LaYPd5Si2 [P4/mmm] was studied in r2SCAN, where its states at the Fermi level equals 0.34 per eV per atom. Pt3MgSi [Cm] was studied in r2SCAN, where its states at the Fermi level equals 0.27 per eV per atom.